Simulation summary

According to r2SCAN, a CoPd₄Al₅(110) slab (P4/mmm, #123) (8.5 Å film) has a net spin moment of 0.09 Bohr magnetons per atom. According to BEEF-vdW, Ni₅AuIn₂ (I4/mmm, #139) has a net spin moment of 0.04 Bohr magnetons per atom. At the r2SCAN level, a RuCo₂Ag(11-20) slab (P3m1, #156) (5.3 Å film) shows a net spin moment of 1.33 Bohr magnetons per atom. At the r2SCAN+D3(BJ) level, a sheet of HfV2SnS8 (Pm) (2 layers) shows a net spin moment of 0.17 Bohr magnetons per atom. At the PBEsol level, Pd₁₃Ni₂ (P-1, #2) shows a net spin moment of 0.41 Bohr magnetons per atom. According to PBEsol, Ti2CoAl (R3m) has a net spin moment of 0.02 Bohr magnetons per atom. According to PBEsol, the (001) surface of V4SiSe8 (F-43m) (14.9 Å film) has a net spin moment of 0.30 Bohr magnetons per atom. According to v2-sregTM, a MnAlSi(001) slab (P4/nmm, #129) (5.7 Å film) (remark: doubtful) has a net spin moment of 0.65 Bohr magnetons per atom. According to r2SCAN, Cu₄Ni₂SiGeO₁₀ (Cm, #8) (remark: doubtful) has a net spin moment of 0.44 Bohr magnetons per atom. According to PBEsol, a U₂Ir₂Sn(100) slab (P4/mbm, #127) (11.4 Å film) has a net spin moment of 0.58 Bohr magnetons per atom. According to HSE12s, a RhNi₄(110) slab (I4/mmm, #139) (5.4 Å film) (remark: doubtful: the run may have ended in a false, metastable or unconverged electronic or spin state) has a net spin moment of 1.09 Bohr magnetons per atom. At the r2SCAN level, the (110) surface of Y3Co2Zn (P4/mmm) (7.1 Å film) shows a net spin moment of 0.25 Bohr magnetons per atom.